Simulation summary

- tetragonal Y5Ir4Pd (P4/mmm): DFT-r2SCAN L* (CIELAB colour) 77, CIELAB a* (+ red, − green) 4, colour coordinate b* 23, CIE 1976 a,b chroma 23
- Sc5MgPd4 (P4/mmm): DFT-r2SCAN Sc 3d orbital occupancy per atom 1.8, occupied Sc 3d band centre relative to EF -2.13 eV, Pd 4d orbital occupancy per atom 9.3, occupied Pd 4d band centre relative to EF -3.71 eV
- orthorhombic BaCd2Ti2O7 (Imm2): DFT-r2SCAN distance between the nearest titanium and oxygen atoms 1.79 Å, distance between the nearest cadmium and oxygen atoms 2.16 Å, distance between the nearest barium and oxygen atoms 2.68 Å
- monoclinic C6H15NO8 (P2_1): r2SCAN+rVV10 ratio of bulk to shear moduli (K/G) 2.35, longitudinal elastic wave velocity (vl) 4.85 km/s, sound velocity vT (shear mode) 2.52 km/s, Debye sound velocity vD 2.82 km/s, θ_Debye 422 K, κ_min 1.4 W/mK